Crystal; Space group; System; Method; Remark; Result
Ti5Cu4Al; P4/mmm; on the lattice of Ti5Ru4Al; GGA-PBEsol; -; magnetic moment 0.26 μB/atom
Al4Ir2Mn; R-3m, rhombohedral; -; LDA; -; enthalpy of formation -0.68 eV per atom
GeNi2Zr; P6_3/mmc, hexagonal; -; LDA; -; mean density of states in a window of roughly ±0.2 eV centred on E_F 0.723 states/eV per atom
C3H6WN2O6; P2_1/m, monoclinic; -; HSE06; -; theoretical minimum direct band gap 4.947 eV
Ba6Bi3O2; I4/mmm, tetragonal; -; BEEF-vdW; -; enthalpy of formation -1.58 eV per atom
Hf3Pt2NiAl3; P-62m; +2.4% uniaxial strain along [0001], other dimensions held; HSEsol; -; theoretical E_gap 0.00 eV
IrSr2Zn; P2_1/m, monoclinic; -; r²SCAN; -; enthalpy of formation -0.33 eV per atom
C8H18N2O4; C2/m; -; r²SCAN+rVV10; doubtful; directional harmonic mean hole mass ⟨1/m_h*⟩⁻¹ 3.682 m_e